PET-OMat-S (machine-learned potential) gives the point defect B_i× in τ-boride Co21Zr2B6 (pure-element reservoirs, 29-atom supercell) a defect formation energy of -0.20 eV.